{"compound": "clean Co(0001) surface", "system": "surface Co atom (bonded to 9 Co, and to N and Si of the adsorbate; 0.2 Å above the adsorbate-free surface's top heavy atom; one of 2 alike) beside reacted SiH(NMe2)3 (split into C6H18N3Si (on Co) and H (on Co)), adsorbed at an areal density of 1.19/nm²", "method": "r2SCAN on r2SCAN+rVV10 geometries", "remark": "other products may be lower", "Bader charge of Co (ground state) [e]": 0.11, "Bader charge of Co (with the core hole, counting its charge) [e]": 0.01, "local spin moment of Co (ground state) [μB]": 1.77, "local spin moment of Co (with the core hole) [μB]": 0.50}
{"compound": "bare CoSi2(111) slab whose topmost trilayer is Si–Co–Si", "system": "surface Co atom (bonded to H and 7 Si; 0.5 Å below the adsorbate-free surface's top heavy atom) beside adsorbed atomic H, adsorbed at an areal density of 0.91/nm²", "method": "r2SCAN on r2SCAN+rVV10 geometries", "Bader charge of Co (ground state) [e]": -0.91, "Bader charge of Co (with the core hole, counting its charge) [e]": -0.66}